DFT results

Formula	Space group	System	Method	Remark	Result
CNP2Ti4	P-3m1	-	LDA	-	electronic density of states near the Fermi level (within about 0.2 eV) 0.468 states/eV per atom
Hf2ZrVN4	R3m	-	r2SCAN	-	electronic density of states near the Fermi level (within about 0.2 eV) 0.464 states/eV per atom
AgBaGe2Mg	I-4m2	-	HSE06	-	electronic density of states near the Fermi level (within about 0.2 eV) 0.227 states/eV per atom
NbSiTa	-	(110)-oriented film, approximately 9 Å in thickness, {112}-oriented in the parent tetragonal frame, hafnium in place of the outermost tantalum	HSE06	-	electronic density of states near the Fermi level (within about 0.2 eV) 0.495 states/eV per atom
Ag2GaSr2	C2/c	-	PBEsol	-	electronic density of states near the Fermi level (within about 0.2 eV) 0.611 states/eV per atom
InMg2SnSr	I4mm	-	BEEF-vdW	-	electronic density of states near the Fermi level (within about 0.2 eV) 0.262 states/eV per atom
AgGa5Mg4	P4/mmm	-	PBEsol	doubtful	electronic density of states near the Fermi level (within about 0.2 eV) 0.320 states/eV per atom
Au5Sc	P-62m	(10-10) surface, 8.6 Å thick layer	HSE06	-	electronic density of states near the Fermi level (within about 0.2 eV) 0.263 states/eV per atom
Co2NiAl3	P4/mmm	(110) surface, 8.0 Å film	r²SCAN+rVV10	-	electronic density of states near the Fermi level (within about 0.2 eV) 0.565 states/eV per atom
NNi6Zn2	Fm-3m	(111) surface, 16.6 Å thick layer	PBEsol	-	electronic density of states near the Fermi level (within about 0.2 eV) 0.521 states/eV per atom
Mo2Nb3W	-	(001)-oriented film, ≈14-Å-thick layer, film plane {110} in the underlying cubic frame, outermost Mo exchanged for Ta	r2SCAN	-	electronic density of states near the Fermi level (within about 0.2 eV) 0.762 states/eV per atom
LaRhNiSnAs	P4/nmm	-	r²SCAN+rVV10	-	electronic density of states near the Fermi level (within about 0.2 eV) 0.565 states/eV per atom
BaCu	R-3m	-	HSE06	-	electronic density of states near the Fermi level (within about 0.2 eV) 0.515 states/eV per atom; mean carrier speed at the Fermi energy 4.205 10⁵ m/s
CrB-type BMn	-	(001) surface, 8.8 Å thick layer	HSE06	-	electronic density of states near the Fermi level (within about 0.2 eV) 0.222 states/eV per atom; spin polarization P close to the Fermi level -6.75 %; max. atomic spin moment ms 3.500 Bohr magnetons
BIr2Zn2	P4/mbm	(100) surface, 11.3 Å thick layer	r²SCAN+SOC	doubtful	electronic density of states near the Fermi level (within about 0.2 eV) 0.360 states/eV per atom
CuNiRu2	P4/mmm	-	r²SCAN+rVV10	-	electronic density of states near the Fermi level (within about 0.2 eV) 1.085 states/eV per atom; mean carrier speed at the Fermi energy 3.444 10⁵ m/s
MgScGa	P63/mmc	(10-10) surface, 8.2 Å film	SCAN+rVV10	-	electronic density of states near the Fermi level (within about 0.2 eV) 1.000 states/eV per atom
Sn2Se3	R-3c	-	r²SCAN+D3(BJ)	-	electronic density of states near the Fermi level (within about 0.2 eV) 0.581 states/eV per atom
CoMoTaTi	F-43m	(110) surface, 4.3 Å thick layer	N12	doubtful	electronic density of states near the Fermi level (within about 0.2 eV) 0.954 states/eV per atom
Hf6NO	R-3	(10-10) surface, 8.0 Å film	HSE06	-	electronic density of states near the Fermi level (within about 0.2 eV) 0.444 states/eV per atom
Cr2O8Sr3	C2	(100) surface, 12.9 Å thick layer	SOGGA	-	electronic density of states near the Fermi level (within about 0.2 eV) 0.569 states/eV per atom; spin polarization P close to the Fermi level 99.86 %; max. atomic spin moment ms 1.185 Bohr magnetons
Ti3IrRh2	P4/mmm	-	MS-PBEl	-	electronic density of states near the Fermi level (within about 0.2 eV) 0.998 states/eV per atom
PtTi2	I4/mmm	(100) surface, 11.0 Å thick layer	rev-vdW-DF2	-	electronic density of states near the Fermi level (within about 0.2 eV) 0.937 states/eV per atom
Zr3N2	R-3c	-	r²SCAN+rVV10	-	electronic density of states near the Fermi level (within about 0.2 eV) 0.416 states/eV per atom
InScZr	-	(100)-oriented film, roughly 8 angstroms thick	PBEsol	-	electronic density of states near the Fermi level (within about 0.2 eV) 1.162 states/eV per atom
NpTe	Fm-3m	(110) surface, 10.8 Å film	r²SCAN+SOC	doubtful	electronic density of states near the Fermi level (within about 0.2 eV) 0.831 states/eV per atom
MgTi2Zr3	P4/mmm	(110) surface, 4.3 Å thick layer	HSE06	-	electronic density of states near the Fermi level (within about 0.2 eV) 0.825 states/eV per atom
HfMoSi	P-62m	-	r²SCAN+SOC	-	electronic density of states near the Fermi level (within about 0.2 eV) 0.949 states/eV per atom
ScPt2Zn	I-4m2	(100) surface, 7.6 Å film	r2SCAN	-	electronic density of states near the Fermi level (within about 0.2 eV) 0.517 states/eV per atom
Cu2Ru3TaTi4	R3m	(11-20) surface, 8.7 Å thick layer	optPBE-vdW	-	electronic density of states near the Fermi level (within about 0.2 eV) 0.917 states/eV per atom
Sc2Zr2N3	-	(001) film, about 11 Å thick (on the ordered crystal's own axes), with Hf for the outermost Zr	LDA	-	electronic density of states near the Fermi level (within about 0.2 eV) 0.539 states/eV per atom
In2La3Zn	P-3m1	(10-10) surface, 9.4 Å thick layer	LDA	-	electronic density of states near the Fermi level (within about 0.2 eV) 0.911 states/eV per atom